Calculated properties

At the PBEsol level, a (001) thin film of ordered Mg0.5Zn0.5O (thickness of about 11 Å, with substitution of the outermost Zn by Cu) shows a density of states within about 0.2 eV of the Fermi level of 0.227 states/eV per atom.

According to PBEsol, boron at the carbon position in silicon carbide (SiC) in I-4m2 ((001)-oriented, in-plane biaxial strain of +1%, 1 of 27 sites doped) has a lattice constant a of 3.113 Å, a lattice constant c of 4.344 Å, a mean distance from the doped site to its 4 nearest neighbours of 1.943 Å and a change in volume per atom of 0.377 %.

At the r²SCAN level, silver at the copper position in LaYAuCuO4 in P-6m2 (1/6 substitution) shows a substitution energy of 0.62 eV.

According to PBE+D3(BJ), bismuth at the selenium position in ZrSSe in P3m1 (1/9 substitution) has a lattice constant a of 3.669 Å, a lattice constant c of 5.976 Å, a mean distance from the doped site to its 3 nearest neighbours of 3.074 Å and a change in volume per atom of 0.541 %.